First-principles data

compound; case; theory; remark; thermochemical threshold energy at 0 K [eV]
the gas-phase dissociative electron attachment e⁻ + SiH(NEt2) → Si(NEt2) + H⁻; -; PBE0-D3(BJ)//ωB97X-D3(BJ); not checked against measurements; 2.47
gas-phase dissociative ionization e⁻ + GeF4(NCMe) → GeF4 + MeCN⁺ + 2 e⁻; NCMe: acetonitrile; ωB97M-V//ωB97X-D3(BJ); not checked against measurements; 12.19
dissociative electron attachment to gas-phase SnH₂I yielding I⁻ and SnH₂; -; ωB97M-V//ωB97X-D3(BJ); not checked against measurements; -1.29
dissociative electron ionisation of an isolated CBr₂I molecule into CBr₂⁺, atomic iodine and 2 outgoing electrons; -; PBE0-D3(BJ)//ωB97X-D3(BJ); not checked against measurements; 10.57
gas-phase dissociative electron attachment e⁻ + n-C3F7 → C3F6⁻ + F; parent molecule: heptafluoropropyl radical; PBE0-D3(BJ)//ωB97X-D3(BJ); not checked against measurements; 2.26
gas-phase dissociative ionization e⁻ + Se(OH)(OMe) → Se(OH)⁺ + OCH3 + 2 e⁻; -; CCSD(T)//ωB97X-D3(BJ); not checked against measurements; 11.64
ionizing electron–WO₂(NH₂) collision producing WO₂ + NH₂⁺ + 2e in the gas phase; -; CCSD(T)//ωB97X-D3(BJ); not checked against measurements; 15.67
gas-phase ion-pair formation e⁻ + MoCl(OEt) → MoCl⁻ + OEt⁺ (rearranged) + e⁻; -; PBE0-D3(BJ)//ωB97X-D3(BJ); "not checked against measurements; a ground state's spin is unsure"; 8.68
gas-phase dissociative electron attachment e⁻ + Si(OH)(OEt) → Si(OH) + OEt⁻; -; B2GP-PLYP-D3(BJ)//ωB97X-D3(BJ); not checked against measurements; 3.19
gas-phase negative ion formation via e⁻ + InH(OH)₂ → In(OH)₂⁻ + H; -; CCSD(T)//ωB97X-D3(BJ); not checked against measurements; 0.47
gas-phase negative ion formation via e⁻ + ReF₆ → ReF₅⁻ + F; -; r²SCAN-D4//ωB97X-D3(BJ); not checked against measurements; 1.44
gas-phase negative ion formation via e⁻ + PH₂Cl → PHCl⁻ + H; -; r²SCAN-D4//ωB97X-D3(BJ); not checked against measurements; 1.81
the gas-phase ion-pair formation e⁻ + VO(OiPr) → VO⁻ + OiPr⁺ (rearranged) + e⁻; -; CCSD(T)//ωB97X-D3(BJ); "not checked against measurements; some of this molecule's thresholds have a large triples correction; spin-contaminated"; 8.67
dissociative electron ionisation of an isolated InHI molecule into InI⁺, atomic hydrogen and 2 outgoing electrons; -; B2GP-PLYP-D3(BJ)//ωB97X-D3(BJ); not checked against measurements; 9.46
gas-phase dissociative electron attachment e⁻ + GaH2Ph → GaH2 + Ph⁻; -; PBE0-D3(BJ)//ωB97X-D3(BJ); not checked against measurements; 2.68
gas-phase ion-pair formation e⁻ + Si(OH)(OEt)2 → Si(OH)(OEt)⁺ + OEt⁻ + e⁻; -; r²SCAN-D4//ωB97X-D3(BJ); not checked against measurements; 9.73
the gas-phase dissociative electron attachment e⁻ + Zr(NH2)(NMe2) → Zr(NH2) + NMe2⁻; -; r²SCAN-D4//ωB97X-D3(BJ); "not checked against measurements; a ground state's spin is unsure"; 3.38
electron-induced heterolytic cleavage RuOCl₂ → RuCl₂⁺ + O⁻ in the gas phase; -; CCSD(T)//ωB97X-D3(BJ); "not checked against measurements; some of this molecule's thresholds have a large triples correction; a ground state's spin is unsure; spin-contaminated"; 12.76
reaction BF₂(OH₂)(g) + e⁻ → BF(OH₂)⁻(g, weakly bound fragment complex) + F(g); -; ωB97M-V//ωB97X-D3(BJ); not checked against measurements; 2.62
gas-phase dissociative electron attachment e⁻ + Ti(OtBu)2 → Ti(OtBu)⁻ + OtBu; -; ωB97M-V//ωB97X-D3(BJ); not checked against measurements; 4.21
the gas-phase dissociative ionization e⁻ + Ru(CO)(PF3) → Ru(CO)⁺ + PF3 + 2 e⁻; -; B2GP-PLYP-D3(BJ)//ωB97X-D3(BJ); "not checked against measurements; a ground state's spin is unsure"; 9.69
gas-phase ion-pair formation e⁻ + NbMe → Nb⁺ + CH3⁻ + e⁻; -; ωB97M-V//ωB97X-D3(BJ); "not checked against measurements; an atom's spin-orbit lowering may be too small"; 9.06
the gas-phase ion-pair formation e⁻ + ZrF4(NH3) → ZrF3(NH3)⁺ + F⁻ + e⁻; -; B2GP-PLYP-D3(BJ)//ωB97X-D3(BJ); not checked against measurements; 9.40
the gas-phase ion-pair formation e⁻ + Ru(dmbd)(CO)3 → Ru(dmbd)(CO)2⁻ + CO⁺ + e⁻; dmbd: 2,3-dimethylbutadiene; PBE0-D3(BJ)//ωB97X-D3(BJ); not checked against measurements; 14.59
the gas-phase dissociative electron attachment e⁻ + SiH2FI → SiHFI + H⁻; -; PBE0-D3(BJ)//ωB97X-D3(BJ); not checked against measurements; 3.08
gas-phase dissociative ionization e⁻ + GaCl(NMe2) → GaCl + NMe2⁺ + 2 e⁻; -; r²SCAN-D4//ωB97X-D3(BJ); "not checked against measurements; a ground state's spin is unsure; the ion is taken intact, though it has a lower isomer"; 9.45
gas-phase dissociative electron attachment e⁻ + GeMe(OH)2 → Ge(OH)2⁻ + CH3; -; B2GP-PLYP-D3(BJ)//ωB97X-D3(BJ); not checked against measurements; 0.92
reaction Co(CO)(NO)(g) + e⁻ → Co(NO)⁺(g) + CO(g) + 2e⁻; -; ωB97M-V//ωB97X-D3(BJ); "not checked against measurements; unsure, as CCSD(T) disagrees; spin-contaminated"; 8.73
reaction TeCl(SH)(g) + e⁻ → TeCl(g) + SH⁻(g); -; PBE0-D3(BJ)//ωB97X-D3(BJ); not checked against measurements; 0.09
loss of neutral Zn(OAc) on electron ionization of gaseous Zn(OAc)₂ to leave a rearranged OAc⁺ cation and 2 free electrons; -; ωB97M-V//ωB97X-D3(BJ); not checked against measurements; 12.12
electron-induced fragmentation of gas-phase AgS into S⁺, a neutral silver atom and 2 outgoing electrons; -; CCSD(T)//ωB97X-D3(BJ); not checked against measurements; 12.47
gas-phase ion-pair formation e⁻ + nOctSH → CH3CH2CH2CH2CH2CH2CH2CHSH⁺ + H⁻ + e⁻; parent molecule: 1-octanethiol; CCSD(T)//ωB97X-D3(BJ); not checked against measurements; 9.91